{"compound": "Hg2Zn3Se2STe2", "space_group": "P1", "system": "Cm order with 46% unlike pairs", "method": "PBEsol", "average volume per atom [A^3/atom]": 26}
{"compound": "FePt₈", "space_group": "No. 139", "method": "SOGGA", "average volume per atom [A^3/atom]": 15}
{"compound": "L12 Mn3Ge", "space_group": "Pm-3m", "system": "-0.8% biaxial strain in the (111) plane", "method": "PBEsol", "average volume per atom [A^3/atom]": 11}
{"compound": "BaCaHf₂O₆", "space_group": "No. 123", "method": "r2SCAN", "average volume per atom [A^3/atom]": 14}
{"compound": "Au₃Pd₄", "space_group": "No. 139", "method": "r2SCAN", "average volume per atom [A^3/atom]": 16}
{"compound": "scheelite LuNbO4", "space_group": "I41/a", "method": "HSE06", "average volume per atom [A^3/atom]": 12}
{"compound": "NbPd6Cu", "space_group": "Amm2", "system": "+2% biaxial strain in the (010) plane", "method": "PET-OMAD-S (machine-learned potential)", "average volume per atom [A^3/atom]": 15}
{"compound": "CoIn₆", "space_group": "No. 123", "method": "PBEsol", "average volume per atom [A^3/atom]": 23}
{"compound": "Zr₂PdNiCu₂In₂", "space_group": "No. 115", "method": "optPBE-vdW", "average volume per atom [A^3/atom]": 17}
{"compound": "Ga₈TeSe₄S₃", "space_group": "No. 156", "system": "at 1 GPa", "method": "r2SCAN+D3(BJ)", "average volume per atom [A^3/atom]": 23}
{"compound": "Pb5SnS6", "space_group": "P2/m", "system": "at 1.5 GPa", "method": "BEEF-vdW", "average volume per atom [A^3/atom]": 27}
{"compound": "C3H3BrN2S3", "space_group": "P21/m", "method": "r2SCAN+rVV10", "average volume per atom [A^3/atom]": 16}
{"compound": "Al₂In₂PAsSb₂", "space_group": "No. 38", "method": "r2SCAN", "average volume per atom [A^3/atom]": 28}
{"compound": "LiUO₃", "space_group": "No. 167", "method": "HSE06", "average volume per atom [A^3/atom]": 13}
{"compound": "Bi₂CN₂O₂", "space_group": "No. 164", "method": "MACE-MPA-0 (machine-learned potential)", "average volume per atom [A^3/atom]": 16}
{"compound": "RaSrO₄", "space_group": "No. 12", "system": "at 12 GPa", "method": "HSE06", "average volume per atom [A^3/atom]": 14}